Simulation summary

Task: estimate the GGA-PBEsol result for La₂SbSe (space group Fd3̄m) (ε_biax = -1.2% in the (001) plane).
Answer: N(E) within ~0.4 eV of EF 0.437 states/eV per atom, ΔE vs. the undeformed cell 5.139 meV per atom and mean biaxial stress (tension positive) -2.316 GPa

Q: What does GGA-PBEsol give for barium silver zinc antimonide (BaAg₂ZnSb) (space group Imm2)?
A: The compression modulus is 58 GPa.

Q: What does r²SCAN+rVV10 give for CuO₂F (space group C222₁) (ε_biax = -3% in the (001) plane)?
A: The N(E) within ~0.2 eV of EF is 0.173 states/eV per atom.

Q: What does PBEsol+D3(BJ) give for mercury cadmium telluride (Hg₂CdTe₃) (space group P3̄m1)?
A: The N(E) within ~0.2 eV of EF is 0.456 states/eV per atom.

Q: What does HISS give for intermetallic Rh₂Ga₂Sn (space group P3̄m1)?
A: The lowest zone-center optical phonon frequency (negative if imaginary) is 103.3 cm-1.

Task: estimate the GW (G0W0@HSE06) result for MgLa2SnO6 (space group R-3).
Answer: calculated lowest direct band-gap energy E_dir 6.858 eV

Task: estimate the r²SCAN result for MoHf₂Se₃Te₃ (space group P3m1).
Answer: N(E) within ~0.2 eV of EF 0.269 states/eV per atom

Task: estimate the r²SCAN+D3(BJ)-ATM result for C₃H₉ClSi (space group P2₁/m) (remark: doubtful).
Answer: directionally averaged hole effective mass (harmonic mean) 2.082 m0